We ran r²SCAN on HfInN2 in P4/nmm, tetragonal ((2+2) SL) and found that its volumetric mass density is 10.96 g/cm^3, its average nearest-neighbour interatomic distance is 2.270 Å, its unit-cell edge length a is 3.206 Å, its cell length c is 9.477 Å, its average nearest-neighbor distance around Hf (CN = 6) is 2.303 Å and its average nearest-neighbor distance around In (CN = 6) is 2.303 Å.